HSE06 run on K2PdHg2Cl8 [C2/m] finished: minimum first-shell coordination distance d_min of K = 3.306 Å, longest K–neighbour distance in the first coordination sphere = 4.085 Å